compound, case, theory, remark, result
amorphous In2O3, "In atom (bonded to 6 O; 3.73 Å from the defect) at an O vacancy holding two H (charge 0; as two H on metals; the missing O was bonded to 4 In; nearest metals In at 2.0 Å, In at 2.2 Å, In at 2.3 Å, In at 2.6 Å and In at 3.7 Å)", LAK on r²SCAN geometries, "such values missed their lab check, which had only other elements; a learned potential made the glass", ¹¹⁵In quadrupolar coupling constant C_Q -109 MHz
amorphous InGaZnO4 (cooled at 3 K/ps), "In atom (bonded to 5 O; to 6 O without the defect; 2.32 Å from the defect) at an O vacancy holding one H (charge +1; as H on metal; the missing O was bonded to 3 In; nearest metals In at 1.9 Å, In at 2.2 Å, In at 2.3 Å, Ga at 2.9 Å and Ga at 3.5 Å)", HSE06 on r²SCAN geometries, "such values missed their lab check, which had only other elements; a learned potential made the glass", ¹¹⁵In quadrupolar coupling constant C_Q 205 MHz
amorphous In-Ga-Zn oxide (In:Ga:Zn = 2:1:3), "In atom (neighbours O at 2.11, 2.23, 2.24, 2.25 and 2.62 Å; H at 1.73 Å; nearest metal Ga at 3.12 Å; 1.73 Å from the defect) at interstitial H (charge -1; as H on metal; nearest metals In at 1.7 Å, Ga at 2.6 Å, Zn at 2.7 Å, Ga at 2.8 Å and Zn at 3.1 Å)", HSE06 on r²SCAN geometries, "such values missed their lab check, which had only other elements; a learned potential made the glass; usually not the lowest form at this charge; includes a lasting rearrangement of the glass", ¹¹⁵In quadrupolar coupling constant C_Q -494 MHz; EFG asymmetry parameter η 0.38
amorphous indium gallium zinc oxide with an atomic ratio of In:Ga:Zn = 3:1:1, "In atom (bonded to 6 O at 2.09 to 2.57 Å), sample 3, generated by quenching, no defect introduced", HSE06 on r²SCAN geometries, "such values missed their lab check, which had only other elements; a learned potential made the glass", ¹¹⁵In quadrupolar coupling constant C_Q 103 MHz
amorphous indium gallium zinc oxide with an atomic ratio of In:Ga:Zn = 2:3:1, "In atom (bonded to 6 O; 3.75 Å from the defect) at interstitial H (charge +1; as a hydroxyl; nearest metals Ga at 2.4 Å, Zn at 2.8 Å, In at 2.8 Å, In at 3.4 Å and In at 3.5 Å)", HSE06 on r²SCAN geometries, "such values missed their lab check, which had only other elements; a learned potential made the glass", ¹¹⁵In quadrupolar coupling constant C_Q -325 MHz
amorphous In-Ga oxide (In:Ga = 3:1), "In atom (bonded to 5 O at 2.05 to 2.19 Å), defect-free, quenched sample 3", r2SCAN, "such values missed their lab check, which had only other elements; a learned potential made the glass", ¹¹⁵In quadrupolar coupling constant C_Q 268 MHz; EFG asymmetry parameter η 0.67
amorphous indium gallium zinc oxide with an atomic ratio of In:Ga:Zn = 2:2:1, "In atom (bonded to 5 O at 2.07 to 2.18 Å), sample 6, generated by quenching, no defect introduced", LAK on r²SCAN geometries, "such values missed their lab check, which had only other elements; a learned potential made the glass", ¹¹⁵In quadrupolar coupling constant C_Q 247 MHz
amorphous indium gallium zinc oxide with an atomic ratio of In:Ga:Zn = 10:1:1, "In atom (bonded to 6 O at 2.14 to 2.25 Å), sample 4, generated by quenching, no defect introduced", LAK on r²SCAN geometries, "such values missed their lab check, which had only other elements; a learned potential made the glass", ¹¹⁵In quadrupolar coupling constant C_Q 143 MHz
amorphous oxide of In and Zn in the atomic ratio 1:3, "In atom (bonded to 4 O; to 6 O without the defect; 2.65 Å from the defect) at an O vacancy (charge +2; the missing O was bonded to 2 In and 2 Zn; nearest metals In at 2.1 Å, Zn at 2.6 Å, Zn at 2.6 Å, In at 2.7 Å and Zn at 3.2 Å)", r2SCAN, "such values missed their lab check, which had only other elements; a learned potential made the glass; includes a lasting rearrangement of the glass", ¹¹⁵In quadrupolar coupling constant C_Q 134 MHz; EFG asymmetry parameter η 0.27
amorphous oxide of In and Ga in the atomic ratio 1:1, "In atom (bonded to 6 O at 2.02 to 2.61 Å), sample 3, generated by quenching, no defect introduced", r2SCAN, "such values missed their lab check, which had only other elements; a learned potential made the glass", ¹¹⁵In quadrupolar coupling constant C_Q -320 MHz; EFG asymmetry parameter η 0.75
amorphous indium gallium zinc oxide with an atomic ratio of In:Ga:Zn = 2:1:1, "In atom (bonded to 5 O; 3.26 Å from the defect) at interstitial H (charge -1; as H on metal; nearest metals Ga at 1.6 Å, Zn at 2.4 Å, In at 2.7 Å, In at 3.3 Å and In at 3.3 Å)", HSE06 on r²SCAN geometries, "such values missed their lab check, which had only other elements; a learned potential made the glass; usually not the lowest form at this charge", ¹¹⁵In quadrupolar coupling constant C_Q 216 MHz
amorphous oxide of In and Zn in the atomic ratio 2:1, "In atom (bonded to 6 O at 2.10 to 2.30 Å), sample 2, generated by quenching, no defect introduced", HSE06 on r²SCAN geometries, "such values missed their lab check, which had only other elements; a learned potential made the glass", ¹¹⁵In quadrupolar coupling constant C_Q -180 MHz
amorphous oxide of In and Zn in the atomic ratio 5:1, "In atom (bonded to 6 O; to 5 O without the defect; 2.84 Å from the defect) at interstitial H (charge -1; as a hydroxyl; nearest metals In at 2.7 Å, In at 2.8 Å, In at 2.8 Å, In at 2.8 Å and In at 2.9 Å)", LAK on r²SCAN geometries, "such values missed their lab check, which had only other elements; a learned potential made the glass; metals trap two of the electrons, and in HSE06 such forms are almost never as stable as charge +1; includes a lasting rearrangement of the glass", ¹¹⁵In quadrupolar coupling constant C_Q 194 MHz
amorphous indium gallium zinc oxide with an atomic ratio of In:Ga:Zn = 2:1:2, "In atom (bonded to 5 O; 3.99 Å from the defect) at an O vacancy (charge +2; the missing O was bonded to 3 In; nearest metals In at 2.2 Å, In at 2.9 Å, In at 3.0 Å, Zn at 3.1 Å and Ga at 3.6 Å)", HSE06 on r²SCAN geometries, "such values missed their lab check, which had only other elements; a learned potential made the glass", ¹¹⁵In quadrupolar coupling constant C_Q -355 MHz
amorphous indium gallium zinc oxide with an atomic ratio of In:Ga:Zn = 1:3:2, "In atom (bonded to 6 O; 3.44 Å from the defect) at interstitial H (charge +1; as a hydroxyl; nearest metals Ga at 2.3 Å, Zn at 2.7 Å, In at 2.7 Å, Ga at 2.9 Å and In at 2.9 Å)", r2SCAN, "such values missed their lab check, which had only other elements; a learned potential made the glass", ¹¹⁵In quadrupolar coupling constant C_Q 124 MHz; EFG asymmetry parameter η 0.32
amorphous indium gallium zinc oxide with an atomic ratio of In:Ga:Zn = 4:2:3, "In atom (bonded to 6 O at 2.07 to 2.35 Å), sample 1, generated by quenching, no defect introduced", r2SCAN, "such values missed their lab check, which had only other elements; a learned potential made the glass", ¹¹⁵In quadrupolar coupling constant C_Q -289 MHz; EFG asymmetry parameter η 0.17